Compound	System	Functional	Remark	Initial-state O 1s binding-energy shift (relative to its element's mean in the defect-free film) [eV]	Initial-state O 1s binding-energy shift (relative to the same atom without the defect) [eV]
reduced-density amorphous InGaZnO4 (ρ = 4.75 g cm⁻³)	O atom (bonded to 2 In and 2 Zn; 3.93 Å from the defect) at interstitial H (charge +1; as a hydroxyl; nearest metals Zn at 2.4 Å, In at 2.5 Å, Zn at 2.8 Å, Zn at 2.9 Å and Ga at 3.2 Å)	r²SCAN	not checked against measurements; a learned potential made the glass; includes a lasting rearrangement of the glass; without the cell's charged background, about 0.2 eV higher per unit of positive charge; with the core hole its sign may differ	0.01	0.22